Calculations on amorphous Si₀.₈₇Ca₀.₁₃Ox with r2SCAN+rVV10 (remark: a learned potential made the glass) yield a volumetric mass density of 2.329 g/cm3, a tensile modulus of 65.1 GPa, a mean number of nearest neighbours around a cation of 4.21, an avg. bond length of 1.753 Å and a formation energy E_f of -3.01 eV/atom.
Calculations on amorphous Si66Al17Ba17 oxynitride with 32% N with r2SCAN+rVV10 (remark: a learned potential made the glass) yield a volumetric mass density of 3.409 g/cm3, a tensile modulus of 109 GPa, a mean number of nearest neighbours around a cation of 4.74, an avg. bond length of 2.053 Å and a formation energy E_f of -2.45 eV/atom.
Calculations on amorphous Te₀.₂₉₉As₀.₂₄S₀.₂₂₆Ga₀.₁₂Ge₀.₁₁₅ with r2SCAN+D3 (remark: a learned potential made the glass) yield an energy of formation of -0.149 eV/atom.
Calculations on amorphous indium zinc oxide (In₀.₇₇Zn₀.₂₃O₁.₃₈₅) with r2SCAN+rVV10 (remark: a learned potential made the glass) yield a volumetric mass density of 6.667 g/cm3, a tensile modulus of 108 GPa, a mean number of nearest neighbours around a cation of 5.26, an avg. bond length of 2.131 Å and a formation energy E_f of -1.73 eV/atom.
With r2SCAN, we obtain for amorphous silicon calcium oxynitride (Si₀.₉Ca₀.₁O₁.₄₅₃N₀.₂₉₈) (remark: a learned potential made the glass) an ε(0) of 5.52.
Calculations on amorphous Si₀.₆₁Mg₀.₃₉Ox with r2SCAN with HSE06's shift (remark: a learned potential made the glass) yield a computed optical band gap (Tauc) of 6.08 eV and a real part of the refractive index at 633 nm of 1.546.
Calculations on amorphous Hf₀.₃₆Zr₀.₂₆Nb₀.₂Al₀.₁₈Ox with r2SCAN (remark: a learned potential made the glass) yield an ε(0) of 20.6.
With r2SCAN with HSE06's shift, we obtain for amorphous hafnium yttrium oxynitride (Hf₀.₅₃Y₀.₄₇O₁.₂₄N₀.₃₅) (remark: a learned potential made the glass) a computed optical band gap (Tauc) of 3.68 eV and a real part of the refractive index at 633 nm of 2.199.
With r2SCAN+rVV10, we obtain for amorphous Zr91Hf9 oxynitride with 35% N (remark: a learned potential made the glass) a volumetric mass density of 5.946 g/cm3, a tensile modulus of 149 GPa, a mean number of nearest neighbours around a cation of 6.13, an avg. bond length of 2.154 Å and a formation energy E_f of -2.92 eV/atom.
With r2SCAN, we obtain for amorphous tin indium gallium oxide (In/(Sn+In+Ga) = 0.29, Ga/(Sn+In+Ga) = 0.24) (remark: a learned potential made the glass) an ε(0) of 14.2.
With r2SCAN+rVV10, we obtain for amorphous gallium tin indium oxide (Sn/(Ga+Sn+In) = 0.33, In/(Ga+Sn+In) = 0.3) (remark: a learned potential made the glass) a volumetric mass density of 6.295 g/cm3, a tensile modulus of 120 GPa, a mean number of nearest neighbours around a cation of 5.45, an avg. bond length of 2.041 Å and a formation energy E_f of -1.85 eV/atom.
With r2SCAN+rVV10, we obtain for amorphous Sn₀.₇₉Al₀.₁₃Ge₀.₀₈Ox (remark: a learned potential made the glass) a volumetric mass density of 6.135 g/cm3, a tensile modulus of 131 GPa, a mean number of nearest neighbours around a cation of 5.71, an avg. bond length of 2.028 Å and a formation energy E_f of -1.88 eV/atom.